compound  symmetry  functional  ΔE_mix vs. F4̄3m GaSb and F4̄3m AlSb [meV atom⁻¹]
tetragonal ordered Al₀.₅Ga₀.₅Sb  No. 115  optB88-vdW  3.512